Calculated properties

antipolar o-ZrO2 (011) film (Pbca, freestanding, 8 cation layers thick), Miller indices referred to a 10.1 × 5.3 × 5.1 Å cell, 6 H2O adsorbed per 74 Å² surface cell on each side | r2SCAN+rVV10 (remark: not checked against measurements) | cation layer 1–2 spacing (surface layer = 1, avg. of both sides) 1.782 Å | cation layer 2–3 spacing (surface layer = 1, avg. of both sides) 1.858 Å | cation layer 3–4 spacing (surface layer = 1, avg. of both sides) 1.817 Å | cation layer 4–5 spacing (surface layer = 1, avg. of both sides) 1.838 Å
freestanding Hf0.5Zr0.5O2 membrane with (111) faces and 5 cation layers, derived from the polar oIII polymorph (Pca2_1), polar axis c, Hf and Zr in alternate planes, at +3% biaxial strain, with 1 × (OH⁻ added on the positive face and H⁺ added on the negative face) per 48 Å² cell | r2SCAN+rVV10 (remark: not checked against measurements) | cation sublattice layer spacing L1–L2 (L1 at the positive face of the polarization P) 2.866 Å | cation sublattice layer spacing L2–L3 (L1 at the positive face of the polarization P) 2.873 Å | cation sublattice layer spacing L3–L4 (L1 at the positive face of the polarization P) 2.875 Å | cation sublattice layer spacing L4–L5 (L1 at the positive face of the polarization P) 2.861 Å
free-standing slab model of the (110) surface of polar orthorhombic Pmn2_1 HfO2 containing 5 cation layers, Miller indices referred to a 3.4 × 5.1 × 3.8 Å cell, under +3% biaxial strain, clean surfaces | r2SCAN+rVV10 (remark: not checked against measurements) | cation layer 1–2 spacing (surface layer = 1, avg. of both sides) 2.734 Å | cation layer 2–3 spacing (surface layer = 1, avg. of both sides) 2.756 Å
isolated slab of 10 cation layers cleaved from bulk rutile TiO2 (P42/mnm) along the (001) plane, ε_xx = ε_yy = +2%, clean slab | r2SCAN+rVV10 (remark: not checked against measurements) | distance between cation planes 1 and 2, counting from the side with the higher vacuum potential 0.805 Å | distance between cation planes 2 and 3, counting from the side with the higher vacuum potential 2.039 Å | distance between cation planes 3 and 4, counting from the side with the higher vacuum potential 1.032 Å | distance between cation planes 4 and 5, counting from the side with the higher vacuum potential 1.873 Å | distance between cation planes 5 and 6, counting from the side with the higher vacuum potential 1.090 Å | distance between cation planes 6 and 7, counting from the side with the higher vacuum potential 1.874 Å
free-standing θ-Al2O3(001) slab (C2/m) with 5 cation layers, 11.8 x 2.9 x 5.6 Å reference cell for hkl, uncovered surfaces | r2SCAN+rVV10 (remark: not checked against measurements) | distance between cation planes 1 and 2, counting from the side with the higher vacuum potential 2.837 Å | distance between cation planes 2 and 3, counting from the side with the higher vacuum potential 2.579 Å | distance between cation planes 3 and 4, counting from the side with the higher vacuum potential 2.830 Å | distance between cation planes 4 and 5, counting from the side with the higher vacuum potential 2.797 Å
free-standing (110) film of 10 cation layers cut from zinc blende (F-43m) AlN, hkl for a 4.4 × 4.4 × 4.4 Å cell, 2×2 in-plane cell, +3 HF per face per 54 Å² | r2SCAN+rVV10 (remark: not checked against measurements) | cation layer 1–2 spacing (surface layer = 1, avg. of both sides) 1.508 Å | cation layer 2–3 spacing (surface layer = 1, avg. of both sides) 1.547 Å | cation layer 3–4 spacing (surface layer = 1, avg. of both sides) 1.541 Å | cation layer 4–5 spacing (surface layer = 1, avg. of both sides) 1.542 Å | cation layer 5–6 spacing (surface layer = 1, avg. of both sides) 1.542 Å
unsupported MgO(110) film (NaCl structure, Fm-3m, 10 cation layers), 2×2 supercell, 7 H2O adsorbed on each surface per 50 Å² cell | r2SCAN+rVV10 (remark: not checked against measurements) | cation layer 1–2 spacing (surface layer = 1, avg. of both sides) 1.535 Å | cation layer 2–3 spacing (surface layer = 1, avg. of both sides) 1.460 Å | cation layer 3–4 spacing (surface layer = 1, avg. of both sides) 1.488 Å | cation layer 4–5 spacing (surface layer = 1, avg. of both sides) 1.478 Å | cation layer 5–6 spacing (surface layer = 1, avg. of both sides) 1.482 Å